Q: What does PBEsol give for a neutral Al vacancy in fluorite-type PtAl2 [Fm-3m] (48-atom cell)?
A: The N(E) within ~0.4 eV of EF is 0.382 states/eV per atom.

Task: estimate the r²SCAN result for an Ag-for-Cu substitution (site 1 of 5) in NiCu9 [P-6m2, hexagonal] (3.7% Ag).
Answer: N(E) within ~0.4 eV of EF 0.409 states/eV per atom, spin polarization around the Fermi energy -16.48 %, M_tot per cell 0.975 Bohr magnetons and largest local magnetic moment (spin contribution) 0.370 Bohr magnetons